{"compound": "Eu2H3Cl", "space_group": "P-3m1", "method": "PBEsol+U", "highest polar longitudinal frequency [cm-1]": 1101}
{"compound": "Se2S", "space_group": "P2_1", "method": "r2SCAN and r2SCAN+rVV10", "highest polar longitudinal frequency [cm-1]": 352}
{"compound": "calcium arsenate fluoride", "space_group": "P-1", "method": "DFT-r2SCAN", "highest polar longitudinal frequency [cm-1]": 903}
{"compound": "Cu2In2O5", "space_group": "Pna2_1", "method": "r2SCAN and HSE06", "highest polar longitudinal frequency [cm-1]": 648}